Compound & Space group & Theory & High-frequency dielectric constant ε∞ (r2SCAN) \\
\hline
KCdAs & P63/mmc & r2SCAN & 12.05 \\
Ba3Cu2S2F4 & I4/mmm & r2SCAN & 4.27 \\